Simulation summary

compound; space group; case; functional; remark; result; experiment
V5Cr; P4/mmm; -; OFR2; -; density of states within about 0.2 eV of the Fermi energy 1.540 states/eV per atom; -
Hg4STe3; Amm2; -; PET-OMAD-S (machine-learned potential); -; ΔEf -0.13 eV per atom; -
K2CaBr4; C2/m; -; r2SCAN; -; "a-axis length 14.11 Å; length of lattice vector b 4.282 Å; lattice parameter c 8.999 Å; D_calc 3.077 g/cm^3; average nearest-neighbor distance 3.013 Å; cell angle beta (conventional cell) 119.6 °"; -
V4W; R-3m; -; rMS-RPBEl; -; density of states within about 0.2 eV of the Fermi energy 1.463 states/eV per atom; -
SnPb2CGe2; I-4m2; +5.4% shear strain between [001] and [110]; WC; without LO-TO splitting; highest optical phonon frequency at Γ 406 cm⁻¹; -
Zr2SnC MAX phase; P63/mmc; -; optB86b-vdW; -; mean atomic volume 17.9 Å3/atom; -
Pd3Si2; R-3m; +1.2% biaxial strain in the (0001) plane; MACE-MPA-0 (machine-learned potential); -; lowest ω_opt(Γ) (< 0 if imaginary) 55.65 cm⁻¹; -
Hf2BSe; R3m; -; HSE06; -; mean atomic volume 16.9 Å3/atom; -
Ta3MoAs4; C2; -; HSE06; -; density of states within about 0.2 eV of the Fermi energy 0.373 states/eV per atom; -
BaRh3B2; P6/mmm; +2% biaxial strain in the (0001) plane; PBEsol; without LO-TO splitting; highest optical phonon frequency at Γ 544 cm⁻¹; -
Ca2YMg3; P4/mmm; -; MS-B86bl; -; ΔEf -0.07 eV per atom; -
In2Ga3As4Sb; R3m; +1% biaxial strain in the (0001) plane; PBEsol; -; lowest ω_opt(Γ) (< 0 if imaginary) 28.52 cm⁻¹; -
rock-salt CaO; Fm-3m; -; HSE12; -; calculated band gap 5.82 eV; band gap 7.0 eV (NaCl type, approximate value)
K2Al2Se3S; P1; -; PBEsol; -; "⟨ε∞⟩ 3.535; directionally averaged long-wavelength refractive index 1.880"; -
InGaN2; R-3m; at 1.5 GPa; r2SCAN; without LO-TO splitting; highest optical phonon frequency at Γ 597 cm⁻¹; -
Ba2Sb; I4/mmm; -; HSE06; -; mean atomic volume 43.6 Å3/atom; -
BaSr2GaO; P4/mmm; -; SOGGA; -; bulk modulus K 41 GPa; -
HfPt4Se9Te; P3m1; -; GFN1-xTB (tight binding); "doubtful: it relaxed to a cell whose proportions differ from the given one's by over 8%; without LO-TO splitting"; highest optical phonon frequency at Γ 196 cm⁻¹; -
LuSc3In4; I4/mmm; -; WC; -; density of states within about 0.4 eV of the Fermi energy 0.860 states/eV per atom; -
Cu3Sb; I4/mmm; -; vdW-DF-cx; -; ΔEf 0.10 eV per atom; Cu3Sb (phase not stated): formation enthalpy -2.5 kcal/mol (298 K)
MgLaNi2Sb2; P-3m1; -; SevenNet-0 (machine-learned potential); -; lowest ω_opt(Γ) (< 0 if imaginary) 51.79 cm⁻¹; -
Ca2SbI; R-3m; -; LDA; -; CBM effective mass 0.34 mₑ; -
AcScTeO6; P312; +2% uniaxial strain along [0001], other dimensions held; MACE-MPA-0+D3(BJ) (machine-learned potential); -; lowest ω_opt(Γ) (< 0 if imaginary) 102.3 cm⁻¹; -
InGaAl2P4; P-42m; +1.6% uniaxial strain along [001]; PBEsol; -; "strain energy 1.315 meV/atom; uniaxial stress (+ tensile, − compressive) 1.254 GPa"; -